DFT results

Formula, Space group, System, Theory, Remark, Result
PtSnS2Se2, -, "neutral Se vacancy (next to 1 Pt and 2 Sn) in a sheet, 36 atoms/cell", DFT (r2SCAN), doubtful, ionization potential (IP) 5.63 eV
niobium(IV) telluride, -, "In atom occupying a Nb lattice site in a sheet, 1 of 12 replaced", hybrid DFT (HSE06), -, computed HOMO-LUMO gap 0.000 eV
RhIr3CaSr, R3m, -, DFT (r2SCAN), -, volume per atom 18.5 Å3/atom
HfSnGe2O7, C2, "Ga atom occupying a Ge lattice site, 25% Ga-doped", hybrid DFT (HSE06), -, a-axis lattice constant 7.144 angstrom; unit-cell parameter b 8.636 angstrom; c-axis length 4.917 angstrom; average bond length at the dopant site (4 nearest neighbors) 1.868 angstrom; relative change in mean atomic volume -1.359 %
TiTl2O3 (100), Pnma, d_slab = 6.3 Å, N12-SX, "doubtful: the cells may differ in a second way, such as a distortion that only some of them made, so their differences needn't come from the stated change", computed bandgap energy 3.63 eV
Cs2AuBr7, I4/mmm, "(100) surface, 4.0 Å film", BLYP, -, conduction band minimum below the vacuum level 4.69 eV
CaAu2Al, Pnma, -, DFT (PBEsol), -, volume per atom 19.9 Å3/atom
AuNiPd2 (11-20), R-3m, d_slab = 8.3 Å, DFT (PBEsol), -, magnetic moment per atom 0.34 μ_B/atom